Calculated properties

HSE gives the (101) surface of NiAuIn4 (P4/mmm) (11.0 Å film) a calculated bandgap energy of 0.00 eV. r²SCAN gives a (100)-oriented slab of VGeSb (about 7 Å thick (on the ordered crystal's own axes), with Ta for the outermost V) a density of states within about 0.2 eV of the Fermi energy of 0.764 states/eV per atom. HSE06+D3 gives WMoSe2Te2 (C2/m) a calculated minimum direct energy gap of 1.565 eV. r²SCAN predicts that a (10-10) slab of MAX-phase Mo2GaC (13.1 Å film) has a density of states within about 0.2 eV of the Fermi energy of 0.732 states/eV per atom. r2SCAN+rVV10 gives a lead substitutional on titanium in ordered Zr0.5Ti0.5TaSi4 (Pmm2) (1 in 4) (remark: doubtful: it includes the strain energy of another functional's geometry) a substitution energy E_sub of 6.30 eV. r²SCAN gives a neutral missing copper atom (next to 2 Cu, 4 In and 6 Ni) in Ni5Cu3In4 (P2/m) (24-atom cell) a density of states within about 0.4 eV of the Fermi energy of 0.510 states/eV per atom. vdW-DF2 gives SrGa6 (P4/mmm) a density of states within about 0.4 eV of the Fermi energy of 0.303 states/eV per atom. r2SCAN+D3(BJ)+SOC gives a (100) slab of LaRhGa (P4/nmm) (4.3 Å film) a density of states within about 0.2 eV of the Fermi energy of 0.969 states/eV per atom. GGA-PBEsol gives Mo3RuN4 (P-6m2) a density of states within about 0.4 eV of the Fermi energy of 0.546 states/eV per atom. HSE06+D3 predicts that a two-dimensional crystal of PH4Br (P4/nmm) (3 layers) has a thickness t measured between outermost atomic centres of 13.02 Å and a mean interlayer distance of 4.302 Å. MACE-MPA-0 (machine-learned potential) gives Co6Cu2AgAl6 (Fmmm) (remark: doubtful: it relaxed to a cell whose proportions differ from the given one's by over 8%) an E_form of -0.25 eV per atom. r²SCAN predicts that a neutral antimony antisite on the phosphorus site (site 6 of 6) in In6AlP6Sb (R3m) (42-atom cell) has an average outward relaxation of the first-neighbor shell around the defect of 0.189 Å and a displacement d_max of the most displaced host atom of 0.194 Å. mBEEF gives a bismuth substitutional on tellurium in K2TeBr4I2 (I4/m) (1 in 4) (remark: doubtful: it includes the strain energy of another functional's geometry) a substitution energy E_sub of -0.35 eV. r²SCAN gives a (001) slab of Nb4SnSe8 (F-43m) (15.8 Å film) a surface formation energy of 0.19 J m⁻². MACE-MPA-0 (machine-learned potential) gives a gadolinium substitutional on lanthanum (13-fold site) in La3Zn2 (I4/mmm) (1 in 15) a substitution energy E_sub of 0.02 eV. PET-OMat-S (machine-learned potential) gives Ta2Si3C5 (Cm) a VRH shear modulus G of 75.97 GPa, a VRH Young's modulus of 201.4 GPa, a highest Γ-point phonon frequency of the simulation cell of 771.3 cm⁻¹, a polycrystalline Poisson's ratio ν (Hill average) of 0.326, a polycrystalline longitudinal elastic wave velocity v_l of 6.461 km/s and a transverse acoustic velocity v_T in polycrystalline form of 3.284 km/s. r²SCAN gives a (010) slab of ordered Zr0.5Ti0.5PtSi (Pmc21) (14.9 Å film) a mean distance to the closest neighbouring atom of 2.507 Å, a slab thickness between the outermost nuclei of 13.57 Å and a min. internuclear distance of 2.365 Å. HSE gives Mn6Co5Ga (Cmmm) a net magnetic moment μ of 2.37 μ_B/atom. vdW-DF3-opt2 gives Au substituting for Hg in Cu2HgSnS4 (I-42m) (1 in 4) (remark: doubtful: it includes the strain energy of another functional's geometry) a substitution energy E_sub of 0.57 eV. OFR2 gives a silicon substitutional on carbon in Ta3CN2 (P-6m2) (1 in 8) a density of states within about 0.4 eV of the Fermi energy of 0.429 states/eV per atom. PET-MAD-S 1.6 (machine-learned potential) predicts that FrLi2AgS2 (C2/m) has a bulk modulus of 10 GPa. r²SCAN gives a rhodium substitutional on strontium (17-fold site) in beta-Sr2SiO4 (P21/c) (1 in 8) a substitution energy E_sub of 7.95 eV. r2SCAN-L gives ZrSn4S2Se8 (Cm) a hole eff. mass (directional harmonic avg.) of 0.398 mₑ. r²SCAN gives Y5InSe4 (I4/m) an E_form of -1.77 eV per atom.